First-principles data

MnHf₃Sc₃Te₂ (space group #189) | r²SCAN | E_form: -0.58 eV atom⁻¹
CdLaKO₃ (space group #11) | r²SCAN | E_form: -2.27 eV atom⁻¹
LiK₂GeCl₅ (space group #36) | r2SCAN+rVV10 | E_form: -1.76 eV atom⁻¹
La₂AsBr₂ (space group #164) | r2SCAN+rVV10 | E_form: -2.05 eV atom⁻¹
UMg₂Li₃Se₆ (space group #12) | r²SCAN | E_form: -1.46 eV atom⁻¹
CrBi₂Tl₃Te₆ (space group #12) | r2SCAN+rVV10 | E_form: -0.35 eV atom⁻¹
C17H20O (space group Cc) | r2SCAN+rVV10 | E_form: -0.08 eV atom⁻¹
Sr3Ni2Cu2Sb4 (space group P-3m1) | r2SCAN+rVV10 | E_form: -0.63 eV atom⁻¹
Al₄ZnAg₇ (space group #12) | r²SCAN | E_form: -0.02 eV atom⁻¹
Co₄CsCl₈ (space group #143) | r2SCAN+U+rVV10 | E_form: -1.09 eV atom⁻¹
Zn₅Ba₆ (space group #71) | r²SCAN | E_form: -0.14 eV atom⁻¹
ZrGa6Al (space group Cmmm) | r²SCAN | E_form: -0.13 eV atom⁻¹